We ran DFT (PBEsol) on a P(Zn) center in beta-ZnMoO4 (site fraction 1/4) (remark: doubtful: it relaxed to a cell whose proportions differ from the given one's by over 8%) and found that its M_tot per cell is 3 Bohr magnetons and its largest local magnetic moment (spin contribution) is 0.814 Bohr magnetons.
We ran AM05 on an Ag(Cd) center in ordered Cs0.5K0.5CdSb [P-3m1, No. 164] (site fraction 1/8) (remark: doubtful) and found that its M_tot per cell is 0.334 Bohr magnetons and its largest local magnetic moment (spin contribution) is 0.031 Bohr magnetons.
When a P(S) center in Li6S2Se [C2/m, No. 12] (site fraction 1/8) is calculated with DFT (PBEsol), the M_tot per cell is 0.999 Bohr magnetons and the largest local magnetic moment (spin contribution) is 0.271 Bohr magnetons.
We ran hybrid DFT (HSE06) on Lu substituting for Ho in Ho2CN2O2 [P-3m1] (1 in 8) and found that its M_tot per cell is 28 Bohr magnetons and its largest local magnetic moment (spin contribution) is 3.939 Bohr magnetons.
When a Va(Ga)^{0} center (site 1 of 4) in ordered Ga0.5Al0.5Se0.875S0.125 [P3m1, No. 156] (48-atom supercell) is calculated with rVV10 (remark: doubtful: the moment doesn't fit the electron count, so bands are partly filled on this k-mesh), the M_tot per cell is 0.625 Bohr magnetons and the largest local magnetic moment (spin contribution) is 0.042 Bohr magnetons.
When a Sr(La) center (site 1 of 2) in La4MnOSe6 [P63mc, No. 186] (site fraction 1/8) is calculated with DFT (r2SCAN), the M_tot per cell is 9 Bohr magnetons and the largest local magnetic moment (spin contribution) is 4.324 Bohr magnetons.
When a Va(Al)^{0} center in RbAlC2O6 [R-3, No. 148] (40-atom supercell) is calculated with AM05, the M_tot per cell is 3.001 Bohr magnetons and the largest local magnetic moment (spin contribution) is 0.257 Bohr magnetons.
When a Bi(Si) center (site 1 of 4) in TiSi2C3 [Cm, No. 8] (site fraction 1/16) is calculated with r²SCAN+D3(BJ), the M_tot per cell is 1 Bohr magnetons and the largest local magnetic moment (spin contribution) is 0.111 Bohr magnetons.
When Ru substituting for Nb in GdNbO4 [C2/c] (1 in 4) is calculated with DFT (r2SCAN) (remark: doubtful: a missing or small moment may come from starting with too little spin, or none), the M_tot per cell is 29 Bohr magnetons.
We ran DFT (PBEsol) on a Ni(Mn) center in H2MnPCO6 [C2/m, No. 12] (site fraction 1/4) and found that its M_tot per cell is 17 Bohr magnetons and its largest local magnetic moment (spin contribution) is 4.385 Bohr magnetons.
When W substituting for Ni in Ni [Fm-3m] (12.5% W) is calculated with DFT (PBEsol) (remark: doubtful), the M_tot per cell is 0.766 Bohr magnetons and the largest local magnetic moment (spin contribution) is 0.387 Bohr magnetons.
When Lu substituting for Ba in cubic BaF2 [Fm-3m] (1 in 8) is calculated with DFT-LDA (remark: doubtful), the M_tot per cell is 0.113 Bohr magnetons and the largest local magnetic moment (spin contribution) is 0.002 Bohr magnetons.
We ran r²SCAN+D3(BJ) on a Se(P)^{0} center in AlPSe3 [C2/m, No. 12] (30-atom supercell) (remark: doubtful) and found that its M_tot per cell is 1 Bohr magnetons and its largest local magnetic moment (spin contribution) is 0.213 Bohr magnetons.
When a Va(Si)^{0} center (site 7 of 7) in Si11C [Pmm2, No. 25] (48-atom supercell) is calculated with MS1 (remark: doubtful: the moment doesn't fit the electron count, so bands are partly filled on this k-mesh), the M_tot per cell is 1.788 Bohr magnetons and the largest local magnetic moment (spin contribution) is 0.282 Bohr magnetons.
We ran DFT (r2SCAN) on vanadium on the Bi site in monoclinic Ba2BiTaO6 (site fraction 1/4) and found that its M_tot per cell is 2 Bohr magnetons and its largest local magnetic moment (spin contribution) is 1.622 Bohr magnetons.
When a neutral As vacancy (site 6 of 6) in Ga3Al5As8 [Cm] (32-atom cell) is calculated with DFT (PBEsol) (remark: doubtful: the moment doesn't fit the electron count, so bands are partly filled on this k-mesh), the M_tot per cell is 0.554 Bohr magnetons and the largest local magnetic moment (spin contribution) is 0.040 Bohr magnetons.